DFT results

- α-cristobalite SiO2(101) with 4.9 single silanols per nm², reaction O-SiMe3* + H2O2 → O-SiMe2(OMe)* + H2O (oxidant's insertion; following O-H* + SiMe3(NMe2) → O-SiMe3* + HNMe2; the grafted Si is bonded to one O of the surface), 1.63 nm² cell: r2SCAN+rVV10 bond distance of the new Si-O bond in the product state 1.63 angstrom, bond distance of the new C-O bond in the product state 1.42 angstrom